DFT results

CuLaPdSn2(100) [P4/nmm] (film thickness 6.7 Å) was studied in HSE06 (remark: doubtful: it includes the strain energy of another functional's geometry), where its surface energy equals 1.13 J/m2. Within WC, As2BaCu4(10-10) [R-3m] (film thickness 6.0 Å) (remark: doubtful: it includes the strain energy of another functional's geometry) is found to have a surface energy of 0.87 J/m2. Within HSE06, CuPt3(11-20) [R-3m] (film thickness 6.8 Å) (remark: doubtful: it includes the strain energy of another functional's geometry) is found to have a surface energy of 1.93 J/m2. The (010) surface of Zr2Ta2MoC5 [Imm2] (6.8 Å film) was studied in r2SCAN, where its surface energy equals 1.53 J/m2. Pd3Ti(100) [I4/mmm] (film thickness 7.7 Å) was studied in r2SCAN+rVV10, where its surface energy equals 2.32 J/m2. Within PET-MAD-S 1.6 (machine-learned potential), the (100) surface of SrRuPF [P4/nmm] (4.0 Å film) is found to have a surface energy of 1.23 J/m2. Ga2GeTe(110) [I-42d] (film thickness 12.6 Å) was studied in r2SCAN, where its surface energy equals 0.61 J/m2. Within SevenNet-l3i5 (machine-learned potential), Cu2F8Zr(101) [I422] (film thickness 14.1 Å) is found to have a surface energy of 0.39 J/m2. Within HSE06, Au4GeZn(010) [Fddd] (film thickness 6.7 Å) (remark: doubtful: it includes the strain energy of another functional's geometry) is found to have a surface energy of 0.78 J/m2. AgSc6Zr2(10-10) [P-62m] (film thickness 14.6 Å) was studied in HSE06 (remark: doubtful: it includes the strain energy of another functional's geometry), where its surface energy equals 1.55 J/m2. Within HSE06, BRu(110) [I41md] (film thickness 4.0 Å) (remark: doubtful: it includes the strain energy of another functional's geometry) is found to have a surface energy of 3.40 J/m2. Au2Zn4Zr3(001) [C2/m] (film thickness 21.0 Å) was studied in HISS (remark: doubtful: it includes the strain energy of another functional's geometry), where its surface energy equals 1.51 J/m2. Within HSE06, the (010) surface of Ag2SnSe3 [Cmc21] (11.0 Å film) is found to have a surface energy of 0.21 J/m2. ordered Cs0.2Rb0.8Br(110) [I4/mmm] (film thickness 3.5 Å) was studied in r2SCAN+SOC (remark: doubtful: it includes the strain energy of another functional's geometry), where its surface energy equals 0.12 J/m2. Within r2SCAN, NiPSc(001) [Pnma] (film thickness 10.5 Å) is found to have a surface energy of 2.06 J/m2. Within PBEsol, the (100) surface of Nb4CrN5 [I4/m] (3.4 Å film) is found to have a surface energy of 1.62 J/m2. Pb6S5Te(110) [P2/m] (film thickness 11.0 Å) was studied in MACE-MPA-0 (machine-learned potential), where its surface energy equals 0.25 J/m2. Within LDA, CaGa4(100) [I4/mmm] (film thickness 8.6 Å) (remark: doubtful: it includes the strain energy of another functional's geometry) is found to have a surface energy of 0.86 J/m2. Within PBEsol, the (100) surface of Mn3Co4Ga [I4/mmm] (6.0 Å film) is found to have a surface energy of 2.68 J/m2. ordered In1.5Al0.5O3(11-20) [P-6m2] (film thickness 6.8 Å) was studied in r2SCAN, where its surface energy equals 1.14 J/m2. Ga2TiZr2(100) [P4/mbm] (film thickness 10.5 Å) was studied in r2SCAN, where its surface energy equals 2.18 J/m2. Within PET-OMat-S (machine-learned potential), CaNNiP(100) [P4/nmm] (film thickness 7.2 Å) is found to have a surface energy of 1.17 J/m2. Within HSE06, LaSn(001) [Cmcm] (film thickness 6.6 Å) (remark: doubtful: it includes the strain energy of another functional's geometry) is found to have a surface energy of 0.89 J/m2. The (100) surface of CaTiF6 [C2/m] (12.3 Å film) was studied in PET-MAD-S 1.6 (machine-learned potential), where its surface energy equals 0.37 J/m2.